First-principles data

* gas-phase dissociation B(vinyl) → B + C2H3: PBE0-D3(BJ)//ωB97X-D3(BJ) (remark: not checked against measurements) bond dissociation energy at 0 K 4.21 eV